DFT results

With DFT (PBE), we obtain for a nanosheet of ZrPI (+1% biaxial strain in its plane) a hole mass (harmonic mean over directions) of 0.351 m_e. With DFT (PBE), we obtain for Pb2SSe (P-4m2) a formation energy of -0.43 eV per atom. With LAK, we obtain for delta-TaN (Fm3̄m) a density of states within about 0.2 eV of the Fermi level of 0.410 states/eV per atom, a shear modulus (Hill average) of 104.8 GPa, a Young's modulus (Hill average) of 284.5 GPa, an elastic constant C11 of 708.5 GPa, an elastic constant C12 of 144.3 GPa and an elastic constant C44 of 46.00 GPa. As measured, TaN (hcp) has a Young's modulus of 575.6 GPa. Calculations on ordered Mo₀.₅W₀.₅O₃ (Amm2) (-0.8% biaxial strain in the (001) plane) with r2SCAN meta-GGA (remark: doubtful) yield a hole mass (harmonic mean over directions) of 1.536 m_e.